Task: estimate the DD-r2SCANH with spin-orbit coupling result for InSe (C2/m, #12).
Answer: DD-r²SCANH direct–fundamental gap difference Eg,dir − Eg 0.00 eV

Task: estimate the r2SCAN result for Ba₈Mn₈O₂₁ (201) (C2, #5).
Answer: specific surface energy 1.05 J m-2

Q: What does r2SCAN give for FeSi₃ (Imma, #74)?
A: The enthalpy of formation is -0.13 eV/atom.

Q: What does r2SCAN+U give for Fe7O8 (P-1)?
A: The maximum on-site magnetic moment is 3.97 μ_B, the volume magnetization μ0M is 0.29 T and the lowest energy among non-FM spin configurations, referenced to FM is -42 meV per magnetic atom.

Task: estimate the r2SCANh result for KGaTe₂ (I-42d, #122).
Answer: computed direct gap Eg^dir 2.33 eV, computed band gap in the presence of spin-orbit coupling 2.20 eV, density 4.17 g/cc and energy above the convex hull of competing phases 37 meV atom⁻¹

Task: estimate the r2SCAN+U result for ScAl₂Mo₃O₉ (P-3, #147).
Answer: density 5.46 g/cc and energy above the convex hull of competing phases 46 meV atom⁻¹

Task: estimate the r2SCAN+rVV10 result for CdIn₂PbAs₄ (102) (I-42m, #121).
Answer: specific surface energy 0.66 J m-2

Task: estimate the r2SCAN result for Fe₇OsPt₈ (I4/mmm, #139).
Answer: atomic volume 14.0 A^3/atom

Task: estimate the r2SCAN result for LiNbCo₂B₈ (Amm2, #38).
Answer: enthalpy of formation -0.31 eV/atom

Task: estimate the r2SCAN result for Mg₂Sc₂O₅ (P-1, #2).
Answer: enthalpy of formation -3.40 eV/atom

Q: What does r2SCAN give for CoAl2 (Fm-3m)?
A: The enthalpy of formation is -0.19 eV/atom.

Task: estimate the r2SCAN result for Fe₂MoAl (311) (Fm-3m, #225).
Answer: specific surface energy 2.66 J m-2

Q: What does HSE06 give for Ti₂GeO₆ (P4₂/mnm, #136)?
A: The computed direct gap Eg^dir is 3.02 eV, the density is 4.89 g/cc and the energy above the convex hull of competing phases is 45 meV atom⁻¹.

Task: estimate the r2SCAN+U result for CuCoScF₇ (P2₁/c, #14).
Answer: computed direct gap Eg^dir 1.39 eV

Q: What does HSE06 give for Be₃WN₄ (Pmn2₁, #31)?
A: The computed energy band gap is 4.11 eV.

Task: estimate the r2SCAN+rVV10 result for ZnRuF₇ (C2/m, #12).
Answer: atomic volume 12.5 A^3/atom

Task: estimate the the learned potential PET-OMATPES, at its own relaxed structure and not DFT's result for Hf3Mn3Sn5 (P63/mmc).
Answer: mean atomic volume of the MLFF-optimized structure 20.01 A^3/atom, MLIP formation energy (MLIP-relaxed structures) -0.244 eV/atom and MLIP energy above competing phases (MLIP-relaxed structures) 34 meV atom⁻¹

Q: What does PBEsol+DMFT at 600 K with a fixed double counting give for Ti₇MnAl₂₄ (P4/mmm, #123) (double counting: fixed, bands: pbesol, kelvin: 600)?
A: The magnetic-ion contribution to the states at the poorer edge of the DMFT gap (0 if there is no gap or a wide band sets it) is 0.00 %.

Task: estimate the r2SCAN result for Li3Nb6O11 (P-3m1).
Answer: enthalpy of formation -2.51 eV/atom

Q: What does r2SCAN give for Zn3TiO5 (P63/mmc)?
A: The atomic volume is 12.4 A^3/atom.

Task: estimate the a learned potential, quasi-harmonic to first order, on a structure that the potential relaxed and DFT didn't result for NiZnP2 (P-3m1).
Answer: orientationally averaged coefficient of linear thermal expansion α at room temperature from a machine-learned interatomic potential 15.1 ppm/°C, MLIP-predicted mode-averaged Gruneisen parameter at room temperature 2.01, thermal pressure coefficient αK_T at room temperature (MLIP) 5.27 MPa/K, axial thermal expansivity along a at room temperature using a machine-learned force field 9.8 ppm/°C, αb (300 K, MLIP) 9.8 ppm/°C and thermal expansion coefficient along the c axis at room temperature from a machine-learned potential 25.6 ppm/°C

Task: estimate the r2SCAN result for Ba₃Gd₄O₉ (R32, #155).
Answer: stabilisation energy of spiral magnetic order with respect to the lowest-energy collinear order 0.0 meV per magnetic atom, angular deviation δθ from collinearity for the nearest twisted spin pair in the magnetic spiral 0.00 degrees and spin rotation per unit length along the spiral propagation direction 0 ° per nm

Task: estimate the r2SCAN result for HfFe₄P₂ (P4₂/mnm, #136).
Answer: magnetization M 1.31 μB/atom

Q: What does r2SCAN give for Ta₃Te (P2₁/m, #11)?
A: The magnetization M is 0.00 μB/atom.

Task: estimate the HSE06 result for In₆ReO₁₂ (R-3, #148).
Answer: computed energy band gap 1.52 eV

Task: estimate the r2SCAN result for AlGe₄ (Pmma, #51).
Answer: enthalpy of formation 0.02 eV/atom

Task: estimate the r2SCAN result for Lu4O5 (C2/m).
Answer: computed direct gap Eg^dir 1.39 eV

Task: estimate the r2SCAN result for Ti₄Co₃Pd₉ (P-3m1, #164).
Answer: maximum on-site magnetic moment 1.61 μ_B, volume magnetization μ0M 0.16 T, magnitude of the spin polarization at the Fermi level 47 % and lowest energy among non-FM spin configurations, referenced to FM 11 meV per magnetic atom

Task: estimate the r2SCAN+rVV10 result for BiRu₂O₅ (P2₁/c, #14).
Answer: atomic volume 11.3 A^3/atom

Task: estimate the r2SCAN result for Au₃Ru₂O₆ (C2/m, #12).
Answer: enthalpy of formation -0.66 eV/atom

Task: estimate the r2SCAN result for LaGa₃O₆ (P6₃/mmc, #194).
Answer: enthalpy of formation -2.27 eV/atom

Task: estimate the r2SCAN result for Si₃P₂H₆ (I2₁3, #199).
Answer: atomic volume 22.1 A^3/atom